DFT results

Within DFT (PBE), CuFeSe2 [P-42m] is found to have a local spin moment on Fe of 2.77 μ_B.